Simulation summary

| Compound | Functional | Remark | Result |
|---|---|---|---|
| reaction MoCl2* + H* → MoCl* + HCl* on Mo/Si-terminated tetragonal MoSi2(110) | harmonic transition-state theory on RPBE//rev-vdW-DF2 | - | 200 °C forward rate constant per site at unit coverages, log10(k/s⁻¹) -2.7; 300 °C forward rate constant per site at unit coverages, log10(k/s⁻¹) 0.1; 400 °C forward rate constant per site at unit coverages, log10(k/s⁻¹) 2.1; lg(k_rev/s⁻¹) at 300 °C, site-normalised, unit coverages 12.5 |
| Zn(C₂H₅)₂* fragmentation step giving Zn(C₂H₅)* + C₂H₅* on an Ir(111) slab | harmonic transition-state theory on r2SCAN+rVV10//rev-vdW-DF2 | the same calculation in rev-vdW-DF2 missed its lab check on barriers; it probably has a faster way to split; further bonds break past the saddle | log10 k_f(200 °C) in s⁻¹ 11.4; log10 k_f(300 °C) in s⁻¹ 11.6; log10 k_f(400 °C) in s⁻¹ 11.7; lg(k_rev/s⁻¹) at 300 °C, site-normalised, unit coverages 5.7; reactive sticking coefficient at 300 °C (log10) 0.0 |